Simulation summary

Q: What does DFT (r2SCAN) give for CdZn$_3$W$_4$O$_{16}$ [#3] (under biaxial strain of +2% in the (100) plane, other dimensions fixed) (remark: without LO-TO splitting)?
A: The top optical phonon is 887 cm⁻¹.

Task: estimate the hybrid DFT (HSE06) result for CuIn$_2$AsSe$_2$ [#119] (-1.5% isotropic strain within the (001) plane).
Answer: volume 25.7 Å³ per atom

Task: estimate the AFQMC result for SrLi$_2$O$_2$ [#141].
Answer: cohesive energy 4.318 eV/atom

Q: What does DFT (LDA) give for MoTi₃CN₃ [R3m, no. 160] (remark: doubtful: it includes the strain energy of another functional's geometry)?
A: The energy of formation is -1.58 eV per atom.

Task: estimate the MACE-MPA-0 (machine-learned potential) result for antiperovskite Sc$_3$InN.
Answer: lowest optical phonon at the zone centre (negative if imaginary) 137.1 cm⁻¹

Task: estimate the OFR2 result for L12 TiIr3 [Pm-3m] (+1% biaxial strain in the (001) plane).
Answer: density of states within about 0.2 eV of the Fermi level 0.688 states/eV per atom, mean Fermi velocity 4.753 10⁵ m/s, energy relative to the unstrained cell 3.949 meV/atom and mean in-plane stress, positive in tension 4.556 GPa

Task: estimate the r2SCAN+D3(BJ) result for YFI$_2$ [#194] (-3% isotropic strain within the (11$\bar{2}$0) plane).
Answer: lowest optical phonon at the zone centre (negative if imaginary) 19.98 cm⁻¹

Q: What does RPA@r2SCAN give for Na2POF5 [Imm2] (remark: doubtful: it includes the strain energy of another functional's geometry)?
A: The energy of formation is -2.67 eV per atom.

Q: What does DD-PBE0 give for NaBaYWO$_6$ [#216]?
A: The calculated smallest direct gap is 4.345 eV.

Task: estimate the DFT (r2SCAN) result for Sn3CSi2 [Imm2].
Answer: energy of formation 0.48 eV per atom

Q: What does DFT (PBEsol) give for MgZrAu$_2$Si$_2$ [#187]?
A: The elastic constant C44 is 70.79 GPa, the Poisson's ratio (Hill average) is 0.263, the longitudinal speed of sound in a polycrystal is 4.928 km/s, the transverse speed of sound in a polycrystal is 2.796 km/s and the elastic Debye temperature is 358.6 K.

Task: estimate the SCAN+rVV10 result for Pt3SeS5 [R3].
Answer: volume 19.1 Å³ per atom

Task: estimate the DFT (PBEsol) result for TiZnRhGa [#119].
Answer: energy of formation -0.54 eV per atom

Task: estimate the r2SCAN+D3(BJ)-ATM result for Y$_2$TaNbSi$_2$ [#115].
Answer: energy of formation -0.69 eV per atom

Task: estimate the DFT (PBEsol) result for CoNi5 [P-6m2].
Answer: calculated band gap 0.00 eV

Task: estimate the HSE06+D3 result for YSeI [#59] (-1% isotropic strain within the (001) plane).
Answer: volume 36.1 Å³ per atom